Task: estimate the HSE06 on r2SCAN geometries result for an In atom (bonded to 6 O; 3.94 Å from the defect) at interstitial H (charge +1; as a hydroxyl; nearest metals Zn at 2.4 Å, In at 2.5 Å, Zn at 2.6 Å, In at 2.6 Å and In at 2.7 Å) in amorphous indium-zinc oxide (1:1 In:Zn) (remark: such values missed their lab check, which had only other elements; a learned potential made the glass).
Answer: quadrupole coupling C_Q of ¹¹⁵In 157 MHz

Task: estimate the HSE06 on r2SCAN geometries result for an In atom (bonded to 6 O at 2.09 to 2.31 Å) in amorphous oxide with a metal composition of In:Ga:Zn = 3:1:1 (quenched sample no. 4, free of defects) (remark: such values missed their lab check, which had only other elements; a learned potential made the glass; the sign means little, as η is near 1).
Answer: quadrupole coupling C_Q of ¹¹⁵In 200 MHz

Q: What does HSE06 on r2SCAN geometries give for an In atom (bonded to 5 O; 3.87 Å from the defect) at an O vacancy (charge 0; the missing O was bonded to 2 In and 2 Ga; nearest metals In at 2.1 Å, In at 2.1 Å, Ga at 2.1 Å, Ga at 2.4 Å and In at 3.5 Å) in amorphous oxide with a metal composition of In:Ga:Zn = 3:2:1 (remark: such values missed their lab check, which had only other elements; a learned potential made the glass)?
A: The quadrupole coupling C_Q of ¹¹⁵In is 296 MHz.

Task: estimate the LAK on r2SCAN geometries result for an In atom (bonded to 5 O; 3.89 Å from the defect) at interstitial H (charge -1; as H on metal; nearest metals Ga at 1.8 Å, In at 2.1 Å, Zn at 2.6 Å, Zn at 2.7 Å and In at 3.0 Å) in amorphous oxide with a metal composition of In:Ga:Zn = 2:1:1 (remark: such values missed their lab check, which had only other elements; a learned potential made the glass; usually not the lowest form at this charge).
Answer: quadrupole coupling C_Q of ¹¹⁵In 298 MHz

Task: estimate the LAK on r2SCAN geometries result for an In atom (bonded to 6 O; 2.45 Å from the defect) at interstitial H (charge +1; as a hydroxyl; nearest metals Ga at 2.4 Å, In at 2.4 Å, Zn at 2.5 Å, Ga at 2.6 Å and Ga at 2.9 Å) in amorphous oxide with a metal composition of In:Ga:Zn = 2:3:1 (remark: such values missed their lab check, which had only other elements; a learned potential made the glass).
Answer: quadrupole coupling C_Q of ¹¹⁵In -173 MHz

Q: What does r2SCAN with semicore states give for an In atom (bonded to 4 O at 2.04 to 2.14 Å) in amorphous In2O3 (defect-free, quenched sample 3) (remark: such values missed their lab check, which had only other elements; a learned potential made the glass)?
A: The quadrupole coupling C_Q of ¹¹⁵In is -236 MHz.

Task: estimate the HSE06 on r2SCAN geometries result for an In atom (bonded to 5 O; 3.92 Å from the defect) at an O vacancy (charge 0; the missing O was bonded to 3 In and 1 Zn; nearest metals In at 1.7 Å, In at 1.8 Å, In at 2.7 Å, Zn at 2.7 Å and In at 3.6 Å) in amorphous oxide with a metal composition of In:Ga:Zn = 5:1:3 (remark: such values missed their lab check, which had only other elements; a learned potential made the glass).
Answer: quadrupole coupling C_Q of ¹¹⁵In -127 MHz

Q: What does HSE06 on r2SCAN geometries give for an In atom (bonded to 5 O; 2.79 Å from the defect) at an O vacancy holding two H (charge +2; as one H on metal and a hydroxyl; the missing O was bonded to 1 In, 1 Ga and 1 Zn; nearest metals Zn at 1.7 Å, Ga at 2.0 Å, In at 2.8 Å, Zn at 3.3 Å and Zn at 3.3 Å) in amorphous oxide with a metal composition of In:Ga:Zn = 5:1:6 (remark: such values missed their lab check, which had only other elements; a learned potential made the glass)?
A: The quadrupole coupling C_Q of ¹¹⁵In is 254 MHz.

Q: What does r2SCAN give for an In atom (bonded to 6 O; 2.31 Å from the defect) at an O vacancy (charge +2; the missing O was bonded to 1 In, 1 Ga and 2 Zn; nearest metals Zn at 2.1 Å, Zn at 2.2 Å, Ga at 2.2 Å, In at 2.3 Å and Ga at 2.9 Å) in amorphous InGaZnO4 (cooled at 3 K/ps) (remark: such values missed their lab check, which had only other elements; a learned potential made the glass)?
A: The quadrupole coupling C_Q of ¹¹⁵In is -159 MHz and the field-gradient asymmetry η is 0.46.

Task: estimate the r2SCAN result for an In atom (bonded to 5 O at 2.03 to 2.19 Å) in amorphous indium-gallium oxide (2:1 In:Ga) (quenched sample no. 2, free of defects) (remark: such values missed their lab check, which had only other elements; a learned potential made the glass).
Answer: quadrupole coupling C_Q of ¹¹⁵In 160 MHz and field-gradient asymmetry η 0.39

Task: estimate the HSE06 on r2SCAN geometries result for an In atom (bonded to 5 O; 3.44 Å from the defect) at interstitial H (charge -1; as H on metal; nearest metals In at 1.9 Å, In at 1.9 Å, Zn at 3.0 Å, Ga at 3.3 Å and In at 3.4 Å) in amorphous oxide with a metal composition of In:Ga:Zn = 2:2:1 (remark: such values missed their lab check, which had only other elements; a learned potential made the glass; usually not the lowest form at this charge).
Answer: quadrupole coupling C_Q of ¹¹⁵In -140 MHz

Task: estimate the HSE06 on r2SCAN geometries result for an In atom (bonded to 5 O; to 6 O without the defect; 3.35 Å from the defect) at interstitial H (charge +1; as a hydroxyl; nearest metals Ga at 2.5 Å, Zn at 2.5 Å, In at 3.0 Å, Ga at 3.4 Å and In at 3.4 Å) in amorphous In-Ga-Zn oxide (In:Ga:Zn = 1:4:1) (remark: such values missed their lab check, which had only other elements; a learned potential made the glass).
Answer: quadrupole coupling C_Q of ¹¹⁵In 359 MHz

Task: estimate the HSE06 on r2SCAN geometries result for an In atom (bonded to 6 O; 2.93 Å from the defect) at interstitial H (charge -1; as H on metal; nearest metals In at 1.8 Å, In at 2.5 Å, In at 2.9 Å, In at 3.2 Å and Zn at 3.3 Å) in amorphous oxide with a metal composition of In:Ga:Zn = 2:1:3 (remark: such values missed their lab check, which had only other elements; a learned potential made the glass; usually not the lowest form at this charge).
Answer: quadrupole coupling C_Q of ¹¹⁵In -105 MHz

Task: estimate the LAK on r2SCAN geometries result for an In atom (bonded to 6 O; 2.67 Å from the defect) at an O vacancy (charge +2; the missing O was bonded to 1 In, 1 Ga and 2 Zn; nearest metals Zn at 1.7 Å, Zn at 2.1 Å, Ga at 2.3 Å, In at 2.7 Å and Zn at 3.1 Å) in amorphous In-Ga-Zn oxide (In:Ga:Zn = 1:1:4) (remark: such values missed their lab check, which had only other elements; a learned potential made the glass).
Answer: quadrupole coupling C_Q of ¹¹⁵In 243 MHz

Task: estimate the r2SCAN result for an In atom (bonded to 6 O; 2.68 Å from the defect) at interstitial H (charge +1; as a hydroxyl; nearest metals Zn at 2.4 Å, In at 2.5 Å, In at 2.7 Å, Ga at 3.0 Å and In at 3.0 Å) in amorphous In-Ga-Zn oxide (In:Ga:Zn = 3:1:2) (remark: such values missed their lab check, which had only other elements; a learned potential made the glass).
Answer: quadrupole coupling C_Q of ¹¹⁵In 213 MHz and field-gradient asymmetry η 0.30

Task: estimate the LAK on r2SCAN geometries result for an In atom (bonded to 5 O at 2.07 to 2.31 Å) in amorphous In-Ga oxide (In:Ga = 1:1) (defect-free, quenched sample 3) (remark: such values missed their lab check, which had only other elements; a learned potential made the glass; the sign means little, as η is near 1).
Answer: quadrupole coupling C_Q of ¹¹⁵In 313 MHz